First-principles data

r²SCAN with semicore states predicts that an O atom (bonded to 1 In, 1 Ga and 3 Zn at 1.95 to 2.64 Å) in amorphous InGaZnO4 (defect-free, quenched sample 6) (remark: such values missed their lab check; a learned potential made the glass) has a ¹⁷O quadrupole coupling C_Q (eQV_zz/h) of -2.76 MHz.